Computed values

r2SCAN+D3(BJ) gives Sr2ZrPdO6 in Fm-3m, no. 225 (remark: doubtful) an electron effective mass m* of 0.39 m_e.

BLYP predicts that BaPbF6 in R-3, no. 148 has an electron effective mass m* of 0.78 m_e.

DFT (r2SCAN) gives CaAl2S4 in I422 (remark: doubtful) an electron effective mass m* of 0.56 m_e.

mBJ predicts that Cs2PbSe2O8 in R-3m, no. 166 (remark: doubtful) has an electron effective mass m* of 0.73 m_e.

DFT (LDA) gives Sr3HgF8 in Pm-3m an electron effective mass m* of 0.59 m_e.

vdW-DF-cx gives ScTaO4 in I-4m2, no. 119 an electron effective mass m* of 0.47 m_e.

HSE06+D3(BJ) gives LaY3O4Br2I2 in I4mm, no. 107 an electron effective mass m* of 1.93 m_e.

DFT (r2SCAN) gives Bi2ScAlO6 in R3, no. 146 an electron effective mass m* of 0.53 m_e.